- an O vacancy with 2 La in place of 2 Hf beside it near the interface of amorphous HfO2 on amorphous SiO2, 2.7 Å into the amorphous HfO2 from interface 1: hybrid DFT (HSE06) (remark: one site in one model; shallow levels aren't counted; includes a wider rearrangement of the stack) thermodynamically stable charge state with EF at the valence band maximum of amorphous HfO₂ 2 e, charge state of lowest formation energy at the conduction band minimum of amorphous HfO₂ -2 e